Computed values

| formula | symmetry | functional | width of the Fermi-level window between the doping limits [eV] |
|---|---|---|---|
| ZrOTe | P4/nmm | derived from HSE06, and from the study of doping limits (r2SCAN+rVV10, against HSE06's band edges) | 2.22 |
| Sc2SnTe4 | C2/m | derived from HSE06, and from the study of doping limits (r2SCAN+rVV10, against HSE06's band edges) | 0.38 |
| Mg2HgSe3 | Cmc21 | derived from HSE06, and from the study of doping limits (r2SCAN, against HSE06's band edges) | 2.01 |
| rock-salt scandium mononitride | Fm-3m | derived from HSE06, and from the study of doping limits (r2SCAN, against HSE06's band edges) | 3.82 |
| Zn2AlO2N | Pca21 | derived from HSE06, and from the study of doping limits (r2SCAN, against HSE06's band edges) | 0.77 |
| BaDyCuTe3 | Cmcm | derived from HSE06, and from the study of doping limits (r2SCAN, against HSE06's band edges) | 1.15 |
| Cu2Cd3P10 | R3m | derived from HSE06, and from the study of doping limits (r2SCAN+rVV10, against HSE06's band edges) | 0.33 |
| lithium aluminum ditelluride | I-42d | derived from HSE06, and from the study of doping limits (r2SCAN, against HSE06's band edges) | 1.97 |